Simulation summary

PBEsol predicts that MoCrC (P3m1) has a lowest q = 0 optical phonon frequency ν_opt (minus sign if imaginary) of 234.6 1/cm.
PBEsol predicts that the Ta7Rh6(10-11) surface (R-3m) (film thickness 4.4 Å) has a surface formation energy of 2.92 J/m^2.
PBEsol predicts that the BaPt2Ga2(100) surface (P4/nmm) (film thickness 6.7 Å) has a surface formation energy of 0.86 J/m^2.
HSE06 gives Mg3Cd3Zn2O8 (Amm2) a calculated max. energy gap near EF of 2.016 eV and a calculated HOMO-LUMO gap of 2.016 eV.
r²SCAN predicts that a neutral F vacancy (6-fold site) in RbCuF3 (P4/mbm) (30-atom cell) has an average outward movement of the atoms coordinating the defect site of -0.002 Å and a maximum host-atom displacement Δr_max of 0.414 Å.
r²SCAN predicts that MoRuNiSi3 (R3m) has a density ρ of 6.436 g/cm³, an avg. NN distance rNN of 2.403 Å and an average nearest-neighbor distance around Mo (CN = 10) of 2.638 Å.
r2SCAN+SOC predicts that a Se substitutional on S (Se_S) (next to 2 Nb and 1 W) in a sheet of NbWSnS6 (1 out of 30) has a WF of 5.90 eV.
AM05 gives a Sn substitutional on Si (Sn_Si) in W2Si (I4/mcm) (1 out of 8) a density of electronic states g(E) within roughly 0.4 eV on either side of the Fermi level of 0.598 states/eV per atom.
PBEsol gives the (110) surface of MnCo4Ga5 (P4/mmm) (4.0 Å film) a surface formation energy of 1.84 J/m^2.
PBEsol predicts that the (010) surface of CoAl2Si2 (C2/m) (3.7 Å film) has a density of electronic states g(E) within roughly 0.2 eV on either side of the Fermi level of 0.655 states/eV per atom.
PBEsol predicts that the Pd5Au(100) surface (C2/m) (film thickness 9.0 Å) has a calculated Eg of 0.00 eV.
TASK gives a neutral Nb interstitial (Nb_i) in Y6TaNbO14 (C2/m) (supercell size: 44 atoms) a net spin magnetic moment per cell of 1 μB and a largest on-site spin moment of 0.719 μB.
HSE06 gives a Ge substitutional on In (Ge_In) (site 1 of 3) in Pt3In2 (P63/mmc) (1 out of 16) a density of electronic states g(E) within roughly 0.4 eV on either side of the Fermi level of 0.170 states/eV per atom.
PBEsol gives a Ni substitutional on Pd (Ni_Pd) (next to 8 Pd, 2 Pt and 2 Rh) in RhPtPd6 (P4/mmm) (1 out of 24) a density of electronic states g(E) within roughly 0.4 eV on either side of the Fermi level of 1.631 states/eV per atom, a spin polarization near the Fermi level of -6.17 % and a largest on-site spin moment of 0.859 μB.
r2SCAN+SOC gives the TaRh4Al5(110) surface (P4/mmm) (film thickness 4.2 Å) (remark: doubtful) a density of electronic states g(E) within roughly 0.2 eV on either side of the Fermi level of 0.492 states/eV per atom.
r²SCAN predicts that a S substitutional on Se (S_Se) (site 3 of 4) in RbSb2Se4 (P-1) (1 out of 24) has a cell parameter a of 6.752 Å, a lattice parameter b of 7.006 Å, a unit-cell edge length c of 9.735 Å, an average bond length at the dopant site (2 nearest neighbors) of 2.507 Å and a relative change in mean atomic volume of -0.554 %.